Simulation summary

* Ba4PdAu3 (Pmm2): r²SCAN L* (CIELAB colour) 69, CIELAB a* 2, CIE b* 6, chroma C* 6
* ScMgZn2 (Fm-3m): r²SCAN L* (CIELAB colour) 72, CIELAB a* 7, CIE b* -1, chroma C* 7